Computed values

We ran HSE06-D3(BJ)//r²SCAN+rVV10 on the reaction O-InMe2* + O3 → O-InMe(CH2-OOOH)* (oxidant's insertion; following O-H* + InMe3 → O-InMe2* + CH4; the grafted In is bonded to one O and one OH of the surface) on α-cristobalite SiO2(101) with 4.9 single silanols per nm² (1.63 nm² cell) (remark: not checked against measurements) and found that its reaction energy (from the separated reactants to the product) is -1.99 eV and its reaction energy (from the separated reactants to the product, at the best site found) is -2.35 eV. We ran RPBE//rev-vdW-DF2 on scission of surface-bound Mo(C₆H₆)(CO)₂ into surface-bound Mo(CO)₂ and C₆H₆ on Mo(110) (remark: this method puts whole depositions too far uphill) and found that its reaction energy (each species adsorbed separately) is 0.14 eV.